DFT results

Crystal & Space group & System & Theory & Remark & Result \\
\hline
gas-phase reaction ZrCp2Cl2 + HF → ZrCpFCl2 + CpH & - & - & transition-state theory on PBE0-D3(BJ) & not checked against measurements; the barrier from the reactants' complex may be much higher & log10 of the rate per molecule in s⁻¹ at a co-reactant partial pressure of 100 Pa and 200 °C -7.0; log10 of the rate per molecule in s⁻¹ at a co-reactant partial pressure of 100 Pa and 300 °C -5.3; log10 of the rate per molecule in s⁻¹ at a co-reactant partial pressure of 100 Pa and 400 °C -4.2 \\
gas-phase reaction SiF(OH)3 → Si(OH)3 + F & - & - & ωB97M(2)//PBE0-D3(BJ) & - & ΔH$_{diss}$(298 K) of the bond 680.6 kJ/mol \\
IGZO & P2/m, no. 10 & point defect V$_\text{In}$, ordered cation sublattice, most stable configuration taken separately for each charge state & hybrid DFT (HSE06) & the supercell may bias an open shell's anisotropy; not checked against measurements & lowest of the three principal elastic dipole components, charge -2, Fermi level pinned to the VBM (positive = lattice dilation) -0.4 eV; intermediate principal value of the force dipole tensor (elastic dipole, positive for dilation of the crystal) in the -2 charge state, E$_{F}$ at the valence band top 3.1 eV; P$_{1}$ in the -2 charge state for E$_{F}$ = E$_{v}$ (elastic dipole principal values ordered P$_{1}$ ≥ P$_{2}$ ≥ P$_{3}$, positive for dilatation of the crystal) 4.5 eV \\
aqueous conversion of [Ni(S2O3)(H2O)5] (octahedral, triplet, ligand bound by 1 S) to [Ni(S2O3)(H2O)4] (octahedral, triplet, ligand bound by 1 S and 1 sulfuryl O) & - & balanced by liquid water; ligand, in any protonation state: thiosulfate & ωB97M-V/SMD//B3LYP-D4 with 12 explicit outer waters and a learned potential's vibrations & not checked against measurements; unsure by about 10 kJ/mol & standard Gibbs energy change at 25 °C 2.0 kJ/mol \\
polar orthorhombic (Pca21) ZrO$_{2}$ with Ga on 3.12% of the cation sites and Nb on 3.12% of the cation sites & - & zero external stress, single Zr$_{30}$GaNbO$_{64}$ SQS cell, concerted ferroelectric switching by O migration across the cation layers via Pbcm & r²SCAN+rVV10 & - & V/N$_{cation}$ at the transition state 32.83 Å3; calculated energy band gap (at the transition state) 3.74 eV \\
α-aluminium oxide & - & (H$_\text{i}$–V$_\text{Al}$) defect complex, ground-state configuration in each charge state & hybrid DFT (HSE06) & the supercell may bias an open shell's anisotropy; not checked against measurements & change in charged-state formation energy at E$_{F}$ = VBM, q = -1, hydrostatic ΔV/V = -1.5% 85 meV; change in charged-state formation energy at E$_{F}$ = VBM, q = -1, hydrostatic ΔV/V = +1.5% -97 meV; formation energy at -2% (001) biaxial strain relative to the unstrained crystal, charge state -1, Fermi level at the valence band maximum -31 meV; formation energy at +2% (001) biaxial strain relative to the unstrained crystal, charge state -1, Fermi level at the valence band maximum -334 meV; formation energy at -1% strain under [100] uniaxial stress relative to the unstrained crystal, charge state -1, energetically most favourable orientation, Fermi level at the valence band maximum -14 meV; formation energy at +1% strain under [100] uniaxial stress relative to the unstrained crystal, charge state -1, energetically most favourable orientation, Fermi level at the valence band maximum -64 meV \\
clean (0001) surface of ruthenium & - & reaction MoO2Cl2 → MoO2Cl* + Cl* at a full inhibitor layer of aniline (bound by aniline → C6H6N* + ½ H2; 1.9 per nm²), 1.57 nm² surface unit cell, gas-phase pressure of 10 Pa & transition-state theory on optB88-vdW//r²SCAN+rVV10 & not checked against measurements; an upper limit; with estimated vibrations & log10 of net reaction events per site per second at 250 °C, disregarding competing reactions 4.2; log10 of net reaction events per site per second at 400 °C, disregarding competing reactions 4.2; log10 of net reaction events per site per second at 550 °C, disregarding competing reactions 4.1 \\
Ga-adatom-stabilized clean GaN(0001)-(2×2) surface & - & neutral Ca atom on Ga's site, 1.05 nm² supercell & r²SCAN+rVV10 & includes a rearrangement of the surface; the polar slab has an unscreened field & Bader charge of the Ca atom (in the top atomic layer (a site that bears an adatom)) 1.49 e; Bader charge of the Ca atom (in the top atomic layer (a threefold site)) 1.51 e; Bader charge of the Ca atom (in the third atomic layer) 1.45 e; Bader charge of the Ca atom (in the fifth atomic layer) 1.45 e \\
α-cristobalite SiO$_{2}$(101) surface with 4.9 single silanol groups per nm² & - & O atom (in H3O3Si; bonded to H and O; accepting an H bond from O, donating an H bond to O) of the adsorbed product of the step O-SiH3* + O3 → O-SiH2(OOOH)* (earlier: SiH3(NiPr2) binds at O-H and loses NiPr2 as HNiPr2), at a coverage of 0.61/nm² & PBEsol ΔSCF on r²SCAN+rVV10 geometries & its lab check passed, but had no case like this; the product may have lower forms; less sure, as electrons probably drifted into a level that the hole pulls down & O 1s XPS peak position on a binding-energy scale zeroed at the adsorbate-free surface's vacuum level and calibrated with one measured line 539.62 eV; O 1s core-level shift with respect to the substrate line 1.68 eV \\
4H-silicon carbide & P6$_{3}$mc, no. 186 & point defect B$_\text{C}$, C_k site, net magnetic moment 2 μB when the charge is +1 and 1 μB when it is 0 & HISS & such values missed their lab check & vertical luminescence energy for conduction-band electron capture, initial defect charge +1 2.94 eV; E$_{opt}$ (vertical), hole photoionization to the valence band from charge +1 0.75 eV \\
gas-phase reaction Zr(NMe2)3(OEt) → Zr(NMe2)3(OH) + C2H4 & - & - & ωB97M-V//PBE0-D3(BJ) & not checked against measurements & ΔH^‡(298 K), single step 276.8 kJ/mol; ΔG‡ (298 K, 1 bar), one step 278 kJ/mol; ΔG‡ (500 K, 1 bar), one step 279 kJ/mol; ΔG‡ (700 K, 1 bar), one step 279 kJ/mol \\
Ia-3 phase of In$_{2}$O$_{3}$ with hydrogen incorporated at 2.08% of its oxygen sites (9.5×10²⁰ dopants per cm³) & - & periodically repeated neutral dopants, lattice constants fixed at the undoped r2SCAN values, no SOC & TASK on r²SCAN geometries & not checked against measurements & Fermi energy referenced to the CBM (RBA, dopant-free host, same electron density) 1.110 eV; rigid-band density of states at the Fermi level of the undoped host at the same electron concentration 1.6e+21 per eV per cm³ \\